Crystal	Space group	Method	Calculated band gap [eV]
CoSr$_2$BaSi$_2$O$_8$	P$\bar{3}$m1	HSE06	4.30